Computed values

With a model fitted to full electron-phonon transport (PBEsol, on bands fitted to HSE06's), we obtain for tetragonal CuZn2AlTe4 (I-42m) an n-type PF_max (averaged over directions, model fitted to full electron-phonon matrix elements) of 10 μW/(cm K²). With anisotropic Eliashberg theory in PBEsol, we obtain for monoclinic In3Se2S2 (C2/m) an anisotropic Eliashberg T_c of 0.7 K. With DFT-r2SCAN, we obtain for monoclinic Cr3Te2S2 (C2/m) a magnetic moment per atom of 1.43 μ_B/atom. Calculations on PtTe (P42/mmc) with DFT-r2SCAN yield a formation energy from the elements of -0.31 eV atom⁻¹. Calculations on monoclinic AgZnGaSe3 (Cc) with DFT-r2SCAN yield a volume of 24.2 Å^3/atom. Calculations on monoclinic Te2O5 (P21) with the Bethe-Salpeter equation (on r2SCAN's bands, from G0W0's gap) yield a calculated E_opt (lowest bright exciton, QP gap from G0W0) of 3.73 eV. With DFT-r2SCAN, we obtain for orthorhombic ReP3 (Pnma) a G-modulus of 139 GPa and a Young's modulus of 333 GPa. Calculations on monoclinic CsK2SnTe3 (P21/c) with DFT-HSE06 yield a calculated energy gap of 1.85 eV. With DFT-r2SCAN, we obtain for orthorhombic ZrNb2C3 (Immm) a r2SCAN resistivity of a square wire of width 8 nm at 300 K, including any spin-orbit correction of 31.9 micro-ohm cm, an electron Drude lifetime τ_D at T = 300 K from r2SCAN, with spin–orbit correction if any of 5.3 fs, a phonon contribution to the electrical resistivity at 77 K (Ziman formula) of 2.79 micro-ohm cm, a Drude plasma frequency from r2SCAN, SOC-corrected where applicable of 6.11 eV, a phonon-limited TCR at 300 K (r2SCAN, including any SOC correction) of 0.424 % per K and a resistivity along the most resistive direction divided by that along the least resistive (r²SCAN, any spin-orbit correction included) of 1.21. With r2SCAN with independent particles and HSE06's gap, we obtain for rutile SnO2 (P42/mnm) a constringence of 32.4, a variation of the optical absorption onset with polarisation of 0.66 eV, a high-frequency dielectric constant ε_∞ in the independent-particle approximation of 3.72, a maximum theoretical power conversion efficiency (PCE) of a solar absorber layer 500 nm thick of 0.5 % and an α at λ = 589 nm of 0.00 per μm. In the lab, it shows an electronic permittivity of 3.92 (rutile, low temperature). With DFT-r2SCAN, we obtain for orthorhombic Hf3B3C (Cmcm) a formation energy from the elements of -1.00 eV atom⁻¹. Calculations on MgPt5Be4 (P4/mmm) with DFT-r2SCAN yield an RMS Fermi velocity v_F,rms of 12.06 10⁵ m/s, an a-axis plasma energy ħω_p of 6.42 eV, an ω_p,b of 6.42 eV and a c-axis plasma frequency of 6.23 eV. With DFT-r2SCAN, we obtain for CaFe2O4-type SrY2O4 a lattice thermal conductivity along the most conductive direction at 600 K (BTE, r2SCAN) of 3.55 W m⁻¹ K⁻¹. With DFT-r2SCAN, we obtain for the (11-20) surface of KRuF6 (R-3m) an ionization potential (IP) of 8.69 eV. With DFT-r2SCAN, we obtain for orthorhombic ordered In0.5GaAl0.5O3 (Pna21) a ρ of 5.80 g/cc, a ΔE vs. competing phases of 32 meV per atom and an E_coh of 5.17 eV atom⁻¹. With DFT-r2SCAN, we obtain for hexagonal Zr5Sb3O (P63/mcm) a formation energy from the elements of -1.22 eV atom⁻¹.